Calculated properties

H-containing amorphous SiBCN (8 at.% H, simulated as Si28B24N54C8H10), reaction B-N + H2 → B-H + H-N of one molecule with one B-N bond, at one 1.49 Å bond picked as typical, with the attacked B bonded to 2 N and 1 C, and the leaving N to 1 B and 2 Si at angles of 104° and 129° to the bond, with the molecule beside it, before it reacts by r2SCAN+rVV10 (remark: the glass is a bond-switching model) -> Bader charge on the attacked B atom 2.17 e, AIM charge on the departing nitrogen atom -2.29 e, Bader effective charge of the attacking H atom from the molecule 0.02 e, Bader charge on the transferred H atom -0.03 e
B- and P-doped silica glass with B:P:Si = 3:2:14 (simulated as Si28B6P4O75), reaction B-O + NH3 → B-NH2 + H-O of one molecule with one B-O bond, at one 1.37 Å bond picked for a low transition state, with the attacked B bonded to 3 O, and the leaving O to 1 B and 1 Si at an angle of 144° to the bond, before the molecule comes by r2SCAN+rVV10 (remark: the glass is a bond-switching model) -> Bader charge on the attacked B atom 2.44 e, AIM charge on the departing oxygen atom -1.63 e
sp²-bonded amorphous BN, reaction B-N + NH3 → B-NH2 + H-N of one molecule with one B-N bond, TS for attack on B at one typical site: 1.5 Å bond, B with 3 N neighbors, leaving N with 3 B neighbors, angles to the bond 114° and 115° by r2SCAN+rVV10 (remark: the glass is a bond-switching model; the highest of 2 saddles) -> Bader charge on the attacked B atom 2.26 e, AIM charge on the departing nitrogen atom -2.09 e, Bader effective charge of the N atom originating from the molecule -1.63 e, Bader charge on the transferred H atom 0.48 e